formula  case  functional  remark  result
free-standing (011) slab of monoclinic (P21/c) ZrO2 with 8 cation layers  -3% in-plane biaxial strain, unpassivated  r2SCAN+rVV10  this method missed its lab check  change from the bulk in the spacing between cation layers 1 and 2 (counted from the surface, mean of both faces) -6.5 %; change from the bulk in the spacing between cation layers 2 and 3 (counted from the surface, mean of both faces) -0.2 %; change from the bulk in the spacing between cation layers 3 and 4 (counted from the surface, mean of both faces) 1.3 %; change from the bulk in the spacing between cation layers 4 and 5 (counted from the surface, mean of both faces) -0.2 %
free-standing HfO2 slab (parent phase: non-polar orthorhombic Pbcn, orientation: (101), cation layers: 12)  indexing cell: 4.9 × 5.7 × 5.2 Å, adsorbates: none  r2SCAN+rVV10  this method missed its lab check  change from the bulk in the spacing between cation layers 1 and 2 (counted from the surface, mean of both faces) -33.3 %; change from the bulk in the spacing between cation layers 2 and 3 (counted from the surface, mean of both faces) 17.7 %; change from the bulk in the spacing between cation layers 3 and 4 (counted from the surface, mean of both faces) -6.5 %; change from the bulk in the spacing between cation layers 4 and 5 (counted from the surface, mean of both faces) 3.7 %; change from the bulk in the spacing between cation layers 5 and 6 (counted from the surface, mean of both faces) -2.1 %; change from the bulk in the spacing between cation layers 6 and 7 (counted from the surface, mean of both faces) 1.9 %
unsupported 4-cation-layer Hf0.5Zr0.5O2 (001) slab cleaved from the tetragonal P42/nmc phase  hkl relative to a 3.6 Å × 3.6 Å × 5.2 Å cell, alternating Hf and Zr cation planes, each surface covered with 2 H2O per 26 Å² cell  r2SCAN+rVV10  not checked against measurements; it may have no barrier to the lower form; sensitive to the arrangement of H; only metastable  change from the bulk in the spacing between cation layers 1 and 2 (counted from the face with the higher vacuum level) -1.7 %; change from the bulk in the spacing between cation layers 2 and 3 (counted from the face with the higher vacuum level) -1.9 %; change from the bulk in the spacing between cation layers 3 and 4 (counted from the face with the higher vacuum level) -1.5 %
a free-standing (010) film of 5 cation layers cut from β (C2/m) Ga2O3  indexed on a 12.2 × 3.0 × 5.8 Å cell, bare  r2SCAN+rVV10  this method missed its lab check; it may have no barrier to the lower form; only metastable  change from the bulk in the spacing between cation layers 1 and 2 (counted from the face with the higher vacuum level) 10.0 %; change from the bulk in the spacing between cation layers 2 and 3 (counted from the face with the higher vacuum level) -8.3 %; change from the bulk in the spacing between cation layers 3 and 4 (counted from the face with the higher vacuum level) 14.0 %; change from the bulk in the spacing between cation layers 4 and 5 (counted from the face with the higher vacuum level) -28.1 %